First-principles data

Task: estimate the r2SCAN+rVV10 result for BF2 (space group P2_1/c, No. 14).
Answer: threshold energy for strong absorption (10 per micrometer) 5.812 eV, optical reflectance for 589 nm light 3.028 %, RI at 589 nm 1.421, k at 589 nm 0.000, RI at 193 nm 1.266 and k at 193 nm 0.418

Task: estimate the r2SCAN result for Li9NSe3 (space group Pm-3m).
Answer: threshold energy for strong absorption (10 per micrometer) 4.277 eV, optical reflectance for 589 nm light 14.85 %, RI at 589 nm 2.254, k at 589 nm 0.000, RI at 193 nm 2.204 and k at 193 nm 1.722